Simulation summary

Formula, Symmetry, System, Theory, Remark, Result
amorphous In-Ga-Zn-O (In:Ga:Zn = 2:1:1), -, "Zn atom (bonded to 4 O; 3.61 Å from the defect) at an O vacancy (charge +2; the missing O was bonded to 3 In and 1 Ga; nearest metals In at 2.2 Å, In at 2.3 Å, Ga at 2.4 Å, In at 2.5 Å and In at 3.3 Å)", DFT-r2SCAN, "such values missed their lab check; a learned potential made the glass; the sign means little, as η is near 1", ⁶⁷Zn NQCC (C_Q) -16.1 MHz; EFG tensor asymmetry 0.96
amorphous SiO2 between Mo(110) electrodes with 1.8 more O per nm², -, "La on Mo's site (1.6 Å into the amorphous SiO2 from the electrode's outer plane; nearest its centre are La at 0.0 Å, O at 2.2 Å and O at 2.5 Å) in a stack", PBEsol on r²SCAN geometries, "atoms' shifts narrowly missed their lab check; one small model of the interface; the stack has a lower, rebuilt form; includes a wider rearrangement of the stack; atoms move off their sites", "defect-induced O 1s BE shift in the initial-state approximation (one atom, 2.2 Å from the defect center) -0.36 eV; defect-induced O 1s BE shift in the initial-state approximation (one atom, 2.5 Å from the defect center) -0.01 eV; defect-induced O 1s BE shift in the initial-state approximation (one atom, 2.8 Å from the defect center) 0.77 eV; initial-state contribution to the defect-induced O 1s binding-energy shift ΔE_B of an individual atom 2.9 Å from the defect center (algebraically lower of 2 distinct shifts at that distance) 0.65 eV; defect-induced O 1s XPS binding energy shift in the initial-state approximation for the one atom of the higher-valued of 2 types located 2.9 Å from the center of the defect 0.93 eV; defect-induced Mo 3d BE shift in the initial-state approximation (one atom, 3.0 Å from the defect center) -0.29 eV"
"SiH2Cl2(ads) → SiH2Cl(ads) + Cl(ads) on TiSi2(111) (C54 phase, Si termination, F precoverage 15.4 nm⁻²)", -, slab area 1.36 × 10⁻¹⁴ cm² per cell, harmonic transition-state theory on rev-vdW-DF2, this method missed its lab check on clean surfaces' barriers; the layer has a lower arrangement that the search missed; the surface itself rearranges; counts from the reactant's rearranged layer; may include a further rebuilding of the surface, "base-10 logarithm of the reaction probability per incident gas molecule at 300 °C, if not blocked by the layer -15.7"
V2AlC, P63/mmc, Ta on V's site, DFT-r2SCAN, not checked against measurements, "Ta impurity formation energy, referenced to bulk Ta and bulk V 0.26 eV"
gas-phase ion-pair formation e⁻ + CoCp(CO)(SMe2) → Co(CO)(SMe2)⁺ + Cp⁻ + e⁻, -, -, r²SCAN-D4//ωB97X-D3(BJ), not checked against measurements; a ground state's spin is unsure, thermodynamic threshold energy at 0 K 7.83 eV
Ag at the Σ7 (321)[-111] symmetric tilt grain boundary in fcc Ir, -, one solute atom per 0.83 nm², RPBE, the same calculation in r2SCAN missed its lab check, energy change on moving the solute from a substitutional site in bulk Ir to the most stable segregation site -0.40 eV
single-atom F adsorbate on the Pt(111) facet, -, -, rev-vdW-DF2, this method missed its lab check, "adsorption energy E_ads (negative = bound) -3.12 eV; formation energy (reference species: HF(g), H2(g)) 0.77 eV"
slab of Si0.5Ge0.5(100)-(2×1) with one Cl at each end of every surface dimer, -, "one impact of a neutral 25 eV Kr atom, at the instant of maximum force on the projectile, normal incidence onto a 0 K slab, aimed 0.1 Å from the highest Si, flight line 0.64 Å from Cl (1.9 Å above the top) and 0.10 Å from Si (at the top)", r²SCAN molecular dynamics, "one trajectory, not a mean", F_net on the projectile 21.9 eV/Å; separation between the projectile and its nearest Cl neighbour 1.90 angstrom; instantaneous penetration depth of the projectile from the topmost host atom (negative above it) -3.37 angstrom; projectile's kinetic energy 12.48 eV
amorphous ternary oxide containing indium and zinc in a mole ratio of 1 to 1, -, "O atom (bonded to 2 In and 2 Zn; 3.85 Å from the defect) at an O vacancy holding one H (charge +1; as H on metal; the missing O was bonded to 1 In and 3 Zn; nearest metals In at 1.8 Å, Zn at 2.1 Å, Zn at 2.3 Å, Zn at 3.1 Å and Zn at 3.3 Å)", HSE06 on r²SCAN geometries, such values missed their lab check; a learned potential made the glass; includes a lasting rearrangement of the glass, nuclear quadrupole coupling constant C_Q of ¹⁷O -1.86 MHz
amorphous In-Ga-Zn-O (In:Ga:Zn = 1:2:1), -, "O atom (bonded to 1 In and 2 Ga; 3.06 Å from the defect) at an O vacancy holding two H (charge +2; as one H on metal and a hydroxyl; the missing O was bonded to 2 Ga and 1 Zn; nearest metals Ga at 1.6 Å, Zn at 2.7 Å, Ga at 2.8 Å, Ga at 2.8 Å and Ga at 3.1 Å)", DFT-r2SCAN, such values missed their lab check; a learned potential made the glass, nuclear quadrupole coupling constant C_Q of ¹⁷O 4.78 MHz; EFG tensor asymmetry 0.86
Ru, #194, "ordered substitutional alloy with Al occupying 1/16 of the Ru sites, neutral Ru15Al supercell, space group P-6m2", RPBE, -, average lattice parameter a referred to the host unit cell 2.736 angstrom; c_avg (host-cell basis) 4.322 angstrom
amorphous ternary oxide containing gallium and zinc in a mole ratio of 1 to 5, -, "O atom (bonded to 2 Ga and 1 Zn; to 2 Ga and 2 Zn without the defect; 2.68 Å from the defect) at an O vacancy holding one H (charge +1; as H on metal; the missing O was bonded to 1 Ga and 2 Zn; nearest metals Zn at 1.7 Å, Zn at 1.8 Å, Ga at 2.9 Å, Zn at 3.0 Å and Zn at 3.5 Å)", DFT-r2SCAN, "not checked against measurements; a learned potential made the glass; without the cell's charged background, about 0.2 eV higher per unit of positive charge; with the core hole its sign may differ", initial-state ΔBE(O 1s) vs. the O mean in the defect-free film 0.27 eV; initial-state oxygen 1s core-electron binding energy minus that of the same atom without the defect 0.23 eV
the reaction SiF2N(CH3)2* → N(CH3)2* + SiF2* on Si-terminated HfSi(210) (axes b < c < a), -, -, optB88-vdW//rev-vdW-DF2, the same calculation in rev-vdW-DF2 missed its lab check, activation energy from the adsorbed reactant 0.69 eV
"Ca/1H-NbS2 monolayer with one upper-face S monovacancy (one Ca atom, no substrate)", -, at the saddle point for penetration through the sheet, rev-vdW-DF2, -, structural deformation energy of the sheet 4.66 eV
"As dangling bond, one As, one Ga and one In backbond, near the Al2O3/In0.5Ga0.5As(001) interface with As-terminated In0.5Ga0.5As", -, "1.3 Å into the In0.5Ga0.5As from interface 1, the upper As-terminated (001) face of In0.5Ga0.5As against Al2O3, total charge 0, reaction: among the atoms of As• + HCl, a step that breaks Al-O and Cl-H and forms As-H, Al-Cl, O-Al, O-Al, Al-O and Al-Cl", DFT-r2SCAN, one path at one site in one model; may include a change elsewhere in the stack; the start is hardly a minimum; not checked against measurements, reaction energy -2.11 eV
gaseous SnMe(OMe)2, -, name: dimethoxo(methyl)tin, binary-encounter-Bethe (BEB) theory on G0W0 levels//ωB97X-D3(BJ), not checked against measurements, total electron ionization cross section at 10 eV 0.191 Å²; total electron ionization cross section at 12 eV 0.958 Å²; total electron ionization cross section at 15 eV 2.56 Å²; total electron ionization cross section at 20 eV 6.40 Å²; total electron ionization cross section at 30 eV 11.8 Å²; total electron ionization cross section at 50 eV 16.3 Å²
monoclinic Ga2O3, -, "H in an interstitial position next to the O self-interstitial, total magnetization (μB): 1 for q = 0, 0 for q = -1, metastable minimum for q = 0", DD-r²SCAN, one charge is never the lowest (negative U); such values missed their lab check, "vertical luminescence energy for conduction-band electron capture, initial defect charge 0 0.55 eV; vertical absorption energy for exciting an electron from the defect at charge -1 to the conduction band 4.76 eV"
cubic Mo3Al, #223, "vacancy-mediated migration of Re, replacing molybdenum, with a molybdenum-site vacancy as its partner", PBEsol on r²SCAN geometries, the same calculation in r2SCAN missed its lab check; an upper bound, activation energy for diffusion with a frozen-in vacancy concentration 3.38 eV
clean GaAs(110) surface, -, "reaction Ga(CH3)3(g) → Ga(CH3)2* + CH3* (dissociative adsorption; Ga(CH3)2 goes to the Bi atom and CH3 to the Ga atom) at two bonded surface atoms (bare Ga and bare Bi), slab model with a 1.35 nm² lateral cell", transition-state theory on ωB97M-V//r²SCAN+rVV10, r2SCAN+rVV10 missed its lab check on barriers; a barrierless path may exist; this method's largest rise lies between other states, "log10[k(400 °C)/s⁻¹], starting from the adsorbed state 11.5; log10[k(550 °C)/s⁻¹], starting from the adsorbed state 11.8; log10[k(700 °C)/s⁻¹], starting from the adsorbed state 11.9"
second transition state for cleavage of the Mo–O bond in the MoO3 cluster model MoO2(OH)-OMoO2OH by HF2⁻ in water, -, "1 further explicit water, etchant at 1 mol/L, a path on which the metal first binds the new group; at this point: Mo-F forms and H transfer", B3LYP-D4/C-PCM, -, Mo–O distance to the leaving group 1.934 angstrom; unsigned wavenumber of the imaginary mode 430 1/cm; length of the forming Mo–F bond 2.344 angstrom; forming bond–leaving group bond angle 82 deg
alpha-quartz GeO2, P3121, "Y on Ge's site, charge +2, spin 3/2, about C1 symmetry, nucleus: O with 2 Ge at 1.75 Å, 5.13 Å from the atom with the most spin", PBEsol on HSE06 geometries, "a lower, rearranged state exists; a state with opposed spins is lower; the ground state is unsure", a_iso(¹⁷O) -0.94 MHz; anisotropic part b of the ¹⁷O hyperfine interaction (A∥ = a_iso + 2b) -3.43 MHz; ¹⁷O quadrupolar coupling constant C_Q -6.89 MHz; Voronoi spin population of the atom 0.064 electrons
layer of (001)-oriented m-HfO2 with an amorphous SiO2 underlayer, -, "O vacancy (charge -2; 5.9 Å into the monoclinic HfO2 from the interface; nearest its centre are Hf at 1.8 Å, Hf at 1.9 Å and Hf at 2.0 Å) in a stack", PBEsol on HSE06 geometries, atoms' shifts narrowly missed their lab check; one small model of the interface, "defect-induced O 1s BE shift in the initial-state approximation (one atom, 3.5 Å from the defect center) -0.35 eV; defect-induced Hf 4f BE shift in the initial-state approximation (one atom, 3.6 Å from the defect center) -0.52 eV; defect-induced O 1s BE shift in the initial-state approximation (one atom, 3.7 Å from the defect center) -0.28 eV"
"hydroxylated anatase TiO2(001), with 4.7 terminal OH per nm²", -, "Ti atom (in C3H9O3Ti; bonded to 3 O, and to 2 O of the surface) of the adsorbed product of the step O-H* + Ti(OMe)4 → O-Ti(OMe)3* + MeOH, coverage 0.78 per nm²", r²SCAN ΔSCF on r²SCAN+rVV10 geometries, "its lab check passed, but had no case like this; the real surface's full reconstruction is left out; the product may have lower forms; less sure for a transition metal in a compound", "titanium 2p3/2 core-electron binding energy shift (ΔCEBE) from the same level in the substrate -0.43 eV; initial-state contribution to the substrate-referenced titanium 2p3/2 binding-energy shift -0.92 eV; Ti 2p3/2 XPS shift due to final-state effects, measured from the substrate's own peak 0.49 eV"
amorphous In-Ga-Zn oxide (In:Ga:Zn = 2:1:2), -, "O atom (bonded to 1 Ga and 3 Zn; 3.01 Å from the defect) at interstitial H (charge +1; as a hydroxyl; nearest metals Zn at 2.3 Å, Ga at 2.5 Å, Zn at 2.5 Å, In at 2.7 Å and Ga at 2.9 Å)", HSE06 on r²SCAN geometries, such values missed their lab check; a learned potential made the glass, nuclear quadrupole coupling constant C_Q of ¹⁷O 3.17 MHz